Computed values

## V4Pd5 [No. 139]
r2SCAN results
electron occupation of the 3d subshell per vanadium atom: 3.8
centroid of the occupied V 3d PDOS (EF = 0): -1.77 eV
electron occupation of the 4d subshell per palladium atom: 9.3
centroid of the occupied Pd 4d PDOS (EF = 0): -3.43 eV

## Ti3TeI4Br3 [No. 156]
r²SCAN+U+rVV10 results
electron occupation of the 5p subshell per iodine atom: 5.3
iodine 5p band centre (filled states only, valence band top at zero): -2.36 eV
electron occupation of the 4p subshell per bromine atom: 5.4
bromine 4p band centre (filled states only, valence band top at zero): -3.06 eV